First-principles data

D03 Mn₃Ge
functional: PBEsol+SOC
remark: doubtful
density of states within about 0.2 eV of the Fermi energy: 0.731 states/eV per atom
highest spin moment of any atom: 2.569 μB
maximum absolute m_orb over all atomic sites: 0.020 μB
lab value: Mn3Ge (hexagonal, P63/mmc): ordered moment 2 μB (for Mn, neutron diffraction)

CuHg2AlTe4 (space group Pmn21)
functional: DFT-r2SCAN
heat of formation: -0.30 eV atom⁻¹

NbAu₄ (space group #166)
functional: DFT-PBEsol
density of states within about 0.2 eV of the Fermi energy: 0.489 states/eV per atom

NbMoSeTe3 (space group P-6m2), -0.75% uniaxial strain along [1-100]
functional: LAK
theoretical energy gap: 0.00 eV